Calculated properties

When F added to a threefold-coordinated C atom (bonded to three Si) near the 4H-SiC(0001)–Al$_{2}$O$_{3}$ interface (1.0 Å into the 4H-SiC from interface 2, the C face, (000-1), of 4H-SiC against Al2O3) is calculated with HSE06 hybrid DFT (remark: one site in one model; the site was built around H, so may be tight; a lower structure may be missing; not checked against measurements), the binding energy (positive if bound) relative to interstitial F 4.8 Å into the 4H-SiC (Fermi level at the VBM of 4H-SiC) is 4.12 eV.